Calculations on the hydrogen-nitrogen pair (H_i–N_P) in gallium phosphide (charge -1, C2v symmetry, atom: the defect's H, with 2 Ga as neighbours) with r2SCAN meta-GGA (remark: the cell may be too small) yield a bond angle θ(Ga-H-Ga) of 115 deg.